Q: What does r²SCAN+rVV10//rev-vdW-DF2 give for the reaction Si2H6* + Br* → SiH3SiH2* + HBr* on Mo(110) precovered with 5.3 Br per nm² (1.12 nm² cell) (remark: not checked against measurements; an adsorbed state may be short-lived; only a state on top of the layer, and a chemisorbed one may have been missed; it may split as it lands; the layer rearranges into a higher form than its reference, and a lower one may exist)?
A: The Δ_rE for separately adsorbed species is -0.12 eV.

Task: estimate the DFT (PBEsol) result for the (7 7 2̄) free surface of W (tungsten) in Im3̄m (unreconstructed, vicinal to (110)) (remark: not checked against measurements).
Answer: work function Φ 4.61 eV

Task: estimate the r2SCAN meta-GGA result for the Al-P pair (Al on Cu's site and P on Cu's site) in Cu in Fm-3m (108-site supercell, 3.65 Å apart, on lattice sites 3.57 Å apart, sharing 4 host neighbours).
Answer: change in total relaxation volume on association of the two defects 0.2 Å3, maximum displacement d_max of the host atoms 0.03 Å, net Bader charge of aluminum 1.74 e, nearest Al–Cu separation 2.53 Å, distance of the aluminum atom from its nominal lattice position 0.05 Å and net Bader charge of phosphorus -0.57 e

Q: What does RPBE//r²SCAN+rVV10 give for the etch step (*O)3TiF + HF(g) + H2O(g) → (*O)2TiF2···*OH + H2O(g) (HF adding across the Ti-O back bond, with H2O as the proton's relay; Ti in place of the reacting Si atom) on α-cristobalite SiO2(101) with 4.9 single silanols per nm² (1.63 nm² cell) (remark: not checked against measurements; a lower adsorbed state, with the proton already passed, may exist)?
A: The combined adsorption energy E_ads of both molecules in the pre-reaction complex (negative if favourable) is -0.70 eV.

Q: What does CCSD(T)//ωB97X-D3(BJ) give for the gas-phase dissociative electron attachment e⁻ + CrCl → Cr⁻ + Cl (remark: not checked against measurements)?
A: The E_th (thermochemical, 0 K) is 3.25 eV.

Q: What does harmonic transition-state theory on RPBE//rev-vdW-DF2 give for the reaction CH2CH* + O* → CH2C* + OH* on Rh(111)?
A: The lg(k_f/s⁻¹) at 200 °C, site-normalised, unit coverages is 2.2, the lg(k_f/s⁻¹) at 300 °C, site-normalised, unit coverages is 4.2, the lg(k_f/s⁻¹) at 400 °C, site-normalised, unit coverages is 5.6 and the log10 of the reverse rate constant in s⁻¹ at 300 °C, per site at unit coverages is 2.7.

Q: What does r²SCAN on PBEsol geometries give for random substitution of palladium by silicon in Pd₂Si (palladium silicide) in P6̄2m (3.2 per 100 lattice sites, or 5% of the Pd sites) (remark: a cell changed shape, which a film might not allow)?
A: The N(E_F) is 0.18 states/(eV atom).

Task: estimate the DD-RSH-CAM result for a Be substitutional on Ga (Be_Ga) in β-gallium(III) oxide (on the 4i site with 4 O neighbours at a mean 1.85 Å) (remark: this method missed its lab check).
Answer: maximum stable charge state 3 e and lowest stable charge state q -1 e

Task: estimate the r2SCAN meta-GGA result for a Zn atom (bonded to 4 O; 3.52 Å from the defect) at an O vacancy (charge 0; the missing O was bonded to 1 In, 2 Ga and 1 Zn; nearest metals Ga at 1.7 Å, Zn at 1.8 Å, In at 2.4 Å, Ga at 2.5 Å and Ga at 3.4 Å) in a-InGaZnO₄ (low density, 5.53 g/cc) (remark: such values missed their lab check; a learned potential made the glass).
Answer: C_Q(⁶⁷Zn) -24.4 MHz and asymmetry parameter η of the electric field gradient tensor 0.59

Q: What does TASK give for a Si dangling bond (backed by two Si and one Ge, a model of the Pb1 centre) near the interface of Si₀.₇₅Ge₀.₂₅(001)/SiO₂ interface with Si₀.₇₅Ge₀.₂₅ pseudomorphically strained to Si (1.0 Å into the Si0.75Ge0.25 from interface 1) (remark: one site in one model; shallow levels aren't counted)?
A: The lowest-energy charge state with the Fermi level at the Si₀.₇₅Ge₀.₂₅ valence band edge is 0.00 e and the stable charge state at the CBM of Si₀.₇₅Ge₀.₂₅ is -1 e.

Task: estimate the r²SCAN+rVV10//rev-vdW-DF2 result for conversion of surface-bound cyclo[C(C)CCHCHCHCH] to cyclo[C(C)CCCHCHCH] by O adatoms, with OH* as co-product, on Ru(101̄5) (remark: the same calculation in rev-vdW-DF2 missed its lab check).
Answer: activation energy E_a (reference: reactants adsorbed separately) 1.81 eV

Task: estimate the r²SCAN + Kubo-Greenwood on PBEsol geometries result for randomly placed interstitial H atoms in CuAl2 in I4/mcm (2.9 per 100 lattice sites, atoms at rest, averaged over directions) (remark: not checked against measurements; over 15% unsure, as the sampled cells differ).
Answer: residual resistivity ρ_0 7.6 uOhm cm and concentration-normalised residual resistivity of the defects 2.7 μΩ cm per % of sites

Q: What does transition-state theory on ωB97M-V//r²SCAN+rVV10 give for the reaction [C2F3O2]* + Mo(CO)6 → [C2F3O2]Mo(CO)5* + CO at a full inhibitor layer of CF3COOH (bound by CF3COOH + NH2* → C2O2F3* + NH3; 3.4 per nm²) on amorphous Si3N4 with 4.3 NH2 and 4.3 NH per nm² (1.16 nm² cell, gas at 10 Pa) (remark: not checked against measurements; its edge-sharing tetrahedra may be unusually reactive; one patch of a glass that a learned potential made; the slab has a lower form; with estimated vibrations)?
A: The activation energy for reaction out of the adsorbed state from the Arrhenius equation at 250 °C is 1.44 eV, the log k (base 10, k in s⁻¹) for the surface reaction from the adsorbed state at 250 °C is -1.3, the log10(k_rev/s⁻¹) at 250 °C is 9.6 and the log10 of the reactive uptake coefficient at 250 °C is -12.1.

Task: estimate the r²SCAN + a Boltzmann size-effect model result for LiIrGa2 in Fm-3m ((111) top surface, current along [10-1], single crystal with fully diffuse surfaces) (remark: not checked against measurements; its bulk resistivity comes from a calculation that missed its lab check).
Answer: ρ(295 K) of a square wire, w = h = 5 nm 33.9 uOhm cm, ρ(295 K) of a square wire, w = h = 10 nm 25.5 uOhm cm and ρ(295 K) of a square wire, w = h = 20 nm 21.3 uOhm cm

Q: What does ωB97M-V//PBE0-D3(BJ) in PySCF give for the gas-phase reaction Cu4Cl4 → 4 CuCl (remark: not checked against measurements)?
A: The ΔH_d at 298 K (dissociation) is 709.0 kJ mol⁻¹.

Task: estimate the scalar-relativistic r²SCAN result for the Xe + Os system (two neutral atoms in free space) (lowest electronic state found, relative to the separate atoms) (remark: not checked against measurements).
Answer: pair potential V(r) at r = 0.4 Å 8710.2 eV, pair potential V(r) at r = 0.45 Å 6048.1 eV, pair potential V(r) at r = 0.5 Å 4351.2 eV, pair potential V(r) at r = 0.6 Å 2419.0 eV, pair potential V(r) at r = 0.7 Å 1397.2 eV and pair potential V(r) at r = 0.8 Å 830.9 eV

Task: estimate the harmonic transition-state theory on rev-vdW-DF2 result for the reaction Mo(N(CH3)2)3(NH3)* → Mo(N(CH3)2)3* + NH3* on Mo/N-terminated β-Mo2N(001) (remark: this method missed its lab check on barriers).
Answer: log10 k_f(200 °C) in s⁻¹ 5.3, log10 k_f(300 °C) in s⁻¹ 6.7 and log10 k_f(400 °C) in s⁻¹ 7.7

Task: estimate the DD-RSH-CAM result for a Ti substitutional on Al (Ti_Al) in Al₇BN₈ in Cm (an ordered alloy, on the 4b site with 4 N neighbours at a mean 1.90 Å) (remark: a further charge may be stable; this method missed its lab check).
Answer: maximum stable charge state 1 e

Task: estimate the HSE06-D3//r²SCAN+rVV10 result for NO adsorbed on 4H-SiC(0001), with one H on each top Si atom (coverage 1.02 per nm², intact) (remark: not checked against measurements; at best metastable, as a reacted form is lower in r2SCAN+rVV10).
Answer: binding energy to the surface (negative if bound) -0.10 eV

Q: What does r²SCAN+rVV10 with PBEsol's Born charges and ε∞ give for rutile TiO2 with 1 Ca for Ti and 2 F for O in 16 formula units (lowest arrangement found, stress-free, space group P1, the ideal rutile cell's axes a ≤ b, single domain at 0 K and fixed strain) (remark: this method missed its lab check; the rutile cell can't hold a distortion that may lower it; the cell is polar, so this may be a frozen ferroelectric's response; undoped rutile TiO2 comes out much too soft)?
A: The lowest principal value of the static dielectric constant κ is 75.0, the middle principal value of the diagonalised static permittivity tensor is 270 and the largest principal static dielectric constant is 342.

Q: What does rev-vdW-DF2 give for SiH₂Cl₂ on Co/Si-terminated CoSi(100) (remark: this method missed its lab check; some starts fell apart, so it may be short-lived)?
A: The ΔE_ads (negative for stable adsorption) is -1.66 eV and the formation energy (gas-phase references: HCl, SiH₄, H₂) is -3.25 eV.

Q: What does rev-vdW-DF2 on r²SCAN+rVV10 geometries give for the reaction Si-O + H2O → Si-OH + H-O of one molecule with one Si-O bond in amorphous ZrSiO4 (mean over 3 typical bonds) (remark: barely checked against measurements; a learned potential made the glass; probably about 0.2 eV too low, to judge by coupled cluster on molecules; the search is unsure in glasses with a metal; at some sites the attacked bond doesn't fully break; at some sites a higher saddle may lie on the way; at some sites the H passes by way of another atom)?
A: The TS energy (relative to the isolated molecule and bare glass) is 1.21 eV.

Task: estimate the ωB97M-V//ωB97X-D3(BJ) result for gaseous FeS2 (name: iron disulfide) (remark: not checked against measurements; unsure, as CCSD(T) disagrees; a ground state's spin is unsure; spin-contaminated).
Answer: adiabatic electron affinity 3.35 eV

Q: What does r2SCAN meta-GGA give for an H atom (of a hydroxyl; nearest O at 0.969 and 2.34 Å; its O has Ga at 1.92 Å (which has 5 O), Ga at 2.02 Å (4 O)) at interstitial H (charge -1; as a hydroxyl; nearest metals Ga at 2.4 Å, Ga at 2.5 Å, Ga at 2.9 Å, In at 3.1 Å and Ga at 3.3 Å) in amorphous In-Ga-Zn oxide (In:Ga:Zn = 1:4:1) (remark: such values missed their lab check, which had only other elements; a learned potential made the glass; metals trap two of the electrons, and in HSE06 such forms are almost never as stable as charge +1)?
A: The C_Q(²H) is 0.291 MHz and the asymmetry parameter η of the electric field gradient tensor is 0.05.

Q: What does ωB97M-V//ωB97X-D3(BJ) give for the gas-phase dissociative ionization e⁻ + GeMeBr2 → GeMeBr + Br⁺ + 2 e⁻ (remark: not checked against measurements)?
A: The E_th (thermochemical, 0 K) is 13.65 eV.

Q: What does one-shot HSE06 on r²SCAN+rVV10 orbitals and geometries give for a free-standing (110) film of 8 cation layers cut from cubic (fluorite, Fm-3m) CeO2 (at -2% biaxial strain, bare) (remark: not checked against measurements; the k-mesh can miss a band edge)?
A: The average ionization potential of the two surfaces is 5.59 eV.

Q: What does rev-vdW-DF2 give for the reaction 2 Ru(chd)(CO)3(g) + 3 SiH4(g) → Ru2Si3(s) + 2 C6H6(g) + 6 CO(g) + 8 H2(g) (chd: 1,3-cyclohexadiene) (remark: this method missed its lab check, putting depositions too far uphill)?
A: The reaction energy (electronic) is 1.60 eV, the Gibbs free energy change at 200 °C for gaseous reactants and products each at 1 bar is -6.01 eV, the Gibbs free energy change at 300 °C for gaseous reactants and products each at 1 bar is -7.39 eV and the Gibbs free energy change at 400 °C for gaseous reactants and products each at 1 bar is -8.79 eV.

Task: estimate the HSE06 hybrid DFT result for O vacancy close to the Si(001)/HfSiO₄ interface (5.7 Å into the amorphous HfSiO4 from interface 2, the lower (001) face of Si against HfSiO4, at a site bonded to 2 Si, Fermi level at the VBM of Si, against O2 molecules) (remark: one site in one model; not checked against measurements).
Answer: formation energy (q = +1) 5.67 eV and formation energy (q = 0) 4.82 eV

Q: What does rev-vdW-DF2 on r²SCAN+rVV10 geometries give for one Br atom on free-standing monolayer 1H-WS2 with one S vacancy in the upper face (where it lands from above)?
A: The total spin magnetic moment is 1 μB.

Q: What does ωB97X-D3(BJ) give for gaseous AlH(OMe)2⁺ (doublet, cation of: hydridodimethoxoaluminium)?
A: The Hirshfeld charge on Al is 0.81 e, the Hirshfeld partial charge on the terminal hydrogen bound to the central aluminum is -0.08 e, the minimum Hirshfeld fragment charge q(OMe) of one methoxo ligand is -0.13 e, the most positive Hirshfeld (stockholder) charge on a coordinated methoxy group is 0.41 e, the Hirshfeld spin population on the Al atom is 0.02 and the Hirshfeld spin population on the terminal H atom bonded to the central Al is 0.00.

Task: estimate the r²SCAN+rVV10 result for MoCl5 adsorbed on a full inhibitor layer of aniline (bound by aniline + OH* → C6H6N* + H2O; 2.7 per nm²) on amorphous MoO₃ with 4.1 × 10¹⁴ OH/cm² (model of Mo native oxide) (1.46 nm² cell) (remark: not checked against measurements; one patch of a glass that a learned potential made).
Answer: adsorption energy for molecular (undissociated) adsorption, negative if favourable -1.17 eV

Q: What does RPBE on r²SCAN geometries give for Li diffusion via vacancies in TaSi₂ (tantalum disilicide) in P6₂22 (on Si's site, paired with a vacancy of Si) (remark: not checked against measurements; a lower, disordered structure isn't counted; activation energies built on it missed their lab check)?
A: The migration barrier E_m (∥ [001]) is 0.63 eV, the upper bound on the migration barrier for three-dimensional diffusion is 1.29 eV and the highest saddle-point energy for solute jumps, relative to the most stable solute–vacancy pair is 0.27 eV.